{"formula": "B20 iron monogermanide", "sg": "P213, #198", "case": "isolated P impurity", "xc": "DFT-r2SCAN", "remark": "it replaces Ge; with a chemical potential of 0.0 eV for the replaced atom", "dissolution energy from the elemental solute [eV]": -0.43}
{"formula": "zinc-blende mercury(II) selenide", "sg": "F-43m, #216", "case": "isolated Mn impurity", "xc": "r²SCAN+rVV10", "remark": "it replaces Hg; with a chemical potential of -0.46 eV for the replaced atom", "dissolution energy from the elemental solute [eV]": -1.71}
{"formula": "eta-Ti3Cu3O", "case": "isolated Co impurity", "xc": "DFT-r2SCAN", "remark": "it replaces Cu; with a chemical potential of -0.02 eV for the replaced atom", "dissolution energy from the elemental solute [eV]": -0.02}
{"formula": "ZrPtGe", "sg": "Pnma", "case": "dilute Ga solute", "xc": "DFT-r2SCAN", "remark": "it replaces Ge; with a chemical potential of -0.78 eV for the replaced atom", "dissolution energy from the elemental solute [eV]": -0.63}
{"formula": "HfRhGa", "sg": "P-62m, #189", "case": "isolated In impurity", "xc": "DFT-r2SCAN", "remark": "it replaces Ga; with a chemical potential of -0.73 eV for the replaced atom", "dissolution energy from the elemental solute [eV]": -0.23}
{"formula": "Zr2Fe3Si", "sg": "P63/mmc, #194", "case": "dilute boron at the silicon position", "xc": "DFT-r2SCAN", "remark": "with a chemical potential of -1.6 eV for the replaced atom", "dissolution energy from the elemental solute [eV]": 0.45}
{"formula": "EuCdPb", "sg": "P63mc, #186", "case": "isolated Cu impurity", "xc": "DFT-r2SCAN", "remark": "it replaces Cd; with a chemical potential of -0.29 eV for the replaced atom", "dissolution energy from the elemental solute [eV]": 0.20}
{"formula": "Cu3Sn", "sg": "P63/mmc, #194", "case": "isolated Sc impurity", "xc": "DFT-r2SCAN", "remark": "it replaces Sn; with a chemical potential of 0.0 eV for the replaced atom", "dissolution energy from the elemental solute [eV]": -0.57}
{"formula": "Sc3Mg2In", "sg": "P-3m1", "case": "dilute Y solute", "xc": "DFT-r2SCAN", "remark": "it replaces Sc; with a chemical potential of -0.1 eV for the replaced atom", "dissolution energy from the elemental solute [eV]": -0.15}
{"formula": "Pd (palladium)", "sg": "Fm-3m, #225", "case": "isolated Sb impurity", "xc": "DFT-r2SCAN", "remark": "it replaces Pd", "dissolution energy from the elemental solute [eV]": -1.83, "dissolution energy at saturation [eV]": 0.09, "solute relaxation volume [Å³ per solute atom]": 3.7}
{"formula": "L12 FeNi3", "sg": "Pm-3m", "case": "dilute Al solute", "xc": "DFT-r2SCAN", "remark": "it replaces Fe; with a chemical potential of -0.51 eV for the replaced atom", "dissolution energy from the elemental solute [eV]": -1.62}
{"formula": "Pt3Si", "sg": "Pnma, #62", "case": "isolated As impurity", "xc": "DFT-r2SCAN", "remark": "it replaces Si; with a chemical potential of -2.41 eV for the replaced atom", "dissolution energy from the elemental solute [eV]": -0.47}
{"formula": "Zr5SiSb3", "sg": "P63/mcm, #193", "case": "isolated Ga impurity", "xc": "DFT-r2SCAN", "remark": "it replaces Si; with a chemical potential of -1.56 eV for the replaced atom", "dissolution energy from the elemental solute [eV]": -1.37}
{"formula": "HgTe (mercury(II) telluride)", "sg": "F-43m, #216", "case": "isolated Ru impurity", "xc": "r²SCAN+rVV10", "remark": "it replaces Hg; with a chemical potential of -0.32 eV for the replaced atom", "dissolution energy from the elemental solute [eV]": 1.49}
{"formula": "Ta4N5", "sg": "I4/m", "case": "dilute Ge solute", "xc": "DFT-r2SCAN", "remark": "it replaces Ta; with a chemical potential of -1.7 eV for the replaced atom", "dissolution energy from the elemental solute [eV]": 3.10}
{"formula": "LaScSb", "sg": "I4/mmm, #139", "case": "isolated Al impurity", "xc": "r²SCAN+rVV10", "remark": "it replaces Sb; with a chemical potential of -3.01 eV for the replaced atom", "dissolution energy from the elemental solute [eV]": -0.84}
{"formula": "Nb6Zn7", "sg": "R-3m, #166", "case": "isolated Fe impurity", "xc": "DFT-r2SCAN", "remark": "it replaces Zn; with a chemical potential of -0.38 eV for the replaced atom", "dissolution energy from the elemental solute [eV]": 0.34}
{"formula": "B2 PdIn", "case": "isolated Sb impurity", "xc": "DFT-r2SCAN", "remark": "it replaces In; with a chemical potential of -0.49 eV for the replaced atom", "dissolution energy from the elemental solute [eV]": 0.41}
{"formula": "boron carbide (B13C2)", "case": "isolated Cu impurity", "xc": "DFT-r2SCAN", "remark": "it replaces C; with a chemical potential of -0.69 eV for the replaced atom", "dissolution energy from the elemental solute [eV]": 0.74}
{"formula": "RuO2 (ruthenia)", "sg": "P42/mnm, #136", "case": "dilute carbon at the oxygen position", "xc": "DFT-r2SCAN", "remark": "with a chemical potential of -1.79 eV for the replaced atom", "dissolution energy from the elemental solute [eV]": 2.42}
{"formula": "Ba2ZrRuO6", "sg": "Fm-3m, #225", "case": "isolated Co impurity", "xc": "DFT-r2SCAN", "remark": "it replaces Zr; with a chemical potential of -9.59 eV for the replaced atom", "dissolution energy from the elemental solute [eV]": -2.63}
{"formula": "tetragonal perovskite monostrontium ruthenate", "sg": "I4/mcm, #140", "case": "isolated Ni impurity", "xc": "DFT-r2SCAN", "remark": "it replaces Ru; with a chemical potential of -1.12 eV for the replaced atom", "dissolution energy from the elemental solute [eV]": -1.73}
{"formula": "La3V2N6", "sg": "I4/mmm, #139", "case": "dilute oxygen at the nitrogen position", "xc": "DFT-r2SCAN", "remark": "with a chemical potential of -1.93 eV for the replaced atom", "dissolution energy from the elemental solute [eV]": -4.99}
{"formula": "Ti5MoN6", "sg": "C2/m", "case": "dilute Si solute", "xc": "DFT-r2SCAN", "remark": "it replaces Ti; with a chemical potential of -2.8 eV for the replaced atom", "dissolution energy from the elemental solute [eV]": 0.62}
{"formula": "Fe3Si", "sg": "Fm-3m", "case": "dilute Zr solute", "xc": "DFT-r2SCAN", "remark": "it replaces Fe; with a chemical potential of -0.13 eV for the replaced atom", "dissolution energy from the elemental solute [eV]": 0.74}
{"formula": "Zr3Te", "sg": "I-4, #82", "case": "isolated Sn impurity", "xc": "DFT-r2SCAN", "remark": "it replaces Te; with a chemical potential of -2.31 eV for the replaced atom", "dissolution energy from the elemental solute [eV]": -1.71}
{"formula": "beta-elemental tin", "case": "isolated Ba impurity", "xc": "DFT-r2SCAN", "remark": "it replaces Sn", "dissolution energy from the elemental solute [eV]": -1.30, "solute relaxation volume [Å³ per solute atom]": 30.2, "binding energy Eb of the most strongly bound adjacent solute–vacancy pair [eV]": 0.90}
{"formula": "Zr2InN MAX phase", "case": "isolated Ga impurity", "xc": "DFT-r2SCAN", "remark": "it replaces In; with a chemical potential of -0.57 eV for the replaced atom", "dissolution energy from the elemental solute [eV]": -0.58}
{"formula": "TiSb2", "sg": "I4/mcm", "case": "dilute P solute", "xc": "DFT-r2SCAN", "remark": "it replaces Sb; with a chemical potential of -0.12 eV for the replaced atom", "dissolution energy from the elemental solute [eV]": 0.05}
{"formula": "tetragonal tungsten silicide", "case": "isolated P impurity", "xc": "DFT-r2SCAN", "remark": "it replaces Si; with a chemical potential of -0.46 eV for the replaced atom", "dissolution energy from the elemental solute [eV]": 0.06}
{"formula": "SrPtIn", "sg": "Pnma", "case": "dilute Mn solute", "xc": "DFT-r2SCAN", "remark": "it replaces In; with a chemical potential of -0.7 eV for the replaced atom", "dissolution energy from the elemental solute [eV]": 0.18}
{"formula": "Y3Mg7Ru", "sg": "P63/mmc, #194", "case": "isolated Al impurity", "xc": "DFT-r2SCAN", "remark": "it replaces Mg; with a chemical potential of -0.08 eV for the replaced atom", "dissolution energy from the elemental solute [eV]": -0.37}